Calculated properties

r2SCAN+U+rVV10 run on RbKFe2Cl8 (#12) finished: 4p orbital population per Rb atom (occupied states) = 6.0, Rb 4p-band center vs. VBM (occupied states) = -8.53 eV, 3p orbital population per K atom (occupied states) = 6.0, K 3p-band center vs. VBM (occupied states) = -11.33 eV, 3d orbital population per Fe atom (occupied states) = 5.8, Fe 3d-band center vs. VBM (occupied states) = -5.15 eV